Computed values

crystal; system; method; remark; theoretical host bandgap before doping [eV]
bulk GaN (P63mc) in which cadmium occupies 2.78% of the gallium positions (impurity density 1.2×10²¹ cm⁻³); periodic charge-neutral doping, pristine r2SCAN lattice constants, SOC not included; HSE06 on r2SCAN geometries; not checked against measurements; 3.199